- Mn₃V₂ (#139), constrained to the V₂Ru₃ lattice: PBEsol+SOC (remark: doubtful) density of states within about 0.2 eV of the Fermi level 0.947 states/eV per atom, largest spin moment on one atom 1.953 μB, largest orbital moment on one atom, in size 0.020 μB
- MoW₂Nb₃ (#10), +2.25% uniaxial strain parallel to [001]: TM density of states within about 0.2 eV of the Fermi level 0.672 states/eV per atom
- Cr₄NbTi (#216): PBEsol+SOC density of states within about 0.2 eV of the Fermi level 0.686 states/eV per atom
- Tl₂AgAsTe₂ (#119): r²SCAN density of states within about 0.2 eV of the Fermi level 0.100 states/eV per atom
- L12 Au₃Pt (#221): HSE density of states within about 0.2 eV of the Fermi level 0.339 states/eV per atom, mean Fermi velocity 9.075 10⁵ m/s
- NiLaCa₂Sr (#123), -2.25% (100) biaxial strain: HSE density of states within about 0.2 eV of the Fermi level 0.541 states/eV per atom, energy relative to the unstrained cell 8.284 meV/atom, mean in-plane stress, positive in tension -1.648 GPa
- Al₃AgLa₃Ge₂ (#189): GGA-PBEsol density of states within about 0.2 eV of the Fermi level 0.483 states/eV per atom, shear modulus (Hill average) 36.11 GPa, Young's modulus (Hill average) 93.36 GPa, elastic constant C11 97.44 GPa, elastic constant C12 61.83 GPa, elastic constant C13 54.68 GPa
- PdFe₄Cr (#216): mBEEF density of states within about 0.2 eV of the Fermi level 0.684 states/eV per atom, spin polarisation near the Fermi level -42.93 %, largest spin moment on one atom 3.541 μB
- Y2CoGa3 (Cm): DFT-LDA density of states within about 0.2 eV of the Fermi level 0.734 states/eV per atom
- Si5C (P3m1), at 6 GPa: GFN1-xTB (tight binding) density of states within about 0.2 eV of the Fermi level 0.073 states/eV per atom
- Ni₄Pt (#87): HSE density of states within about 0.2 eV of the Fermi level 0.386 states/eV per atom, spin polarisation near the Fermi level -43.51 %, largest spin moment on one atom 0.992 μB
- Zn₄AuCu₃ (#123), constrained to the Pt₃AuZn₄ lattice: r²SCAN+SOC density of states within about 0.2 eV of the Fermi level 0.271 states/eV per atom
- BaCaCu (I4mm): HISS+SOC density of states within about 0.2 eV of the Fermi level 0.747 states/eV per atom, mean Fermi velocity 4.176 10⁵ m/s
- Sn₂Co (#225), -0.5% (001) biaxial strain: WC density of states within about 0.2 eV of the Fermi level 0.571 states/eV per atom, mean Fermi velocity 5.685 10⁵ m/s, energy relative to the unstrained cell 0.554 meV/atom, mean in-plane stress, positive in tension -0.974 GPa
- Ir₇Ru (#225): GGA-PBEsol density of states within about 0.2 eV of the Fermi level 0.849 states/eV per atom, shear modulus (Hill average) 248.3 GPa, Young's modulus (Hill average) 613.0 GPa, elastic constant C11 649.6 GPa, elastic constant C12 251.8 GPa, elastic constant C44 288.1 GPa
- AlGa₂PSb₂ (#156), -1.5% uniaxial strain parallel to [11̄00]: r²SCAN density of states within about 0.2 eV of the Fermi level 0.024 states/eV per atom, energy relative to the unstrained cell 1.718 meV/atom, uniaxial stress, positive in tension -1.415 GPa